DFT results

According to r2SCAN+SOC, the (010) facet of monoclinic HfTa$_2$MoC$_4$ (C2/m) (t$_{film}$ = 6.3 Å) has a workfunction of 4.0 eV.
According to r2SCAN+SOC, the (001) facet of monoclinic Ta$_2$MoGe$_2$Si$_4$ (C2) (t$_{film}$ = 13.2 Å) has a workfunction of 4.2 eV.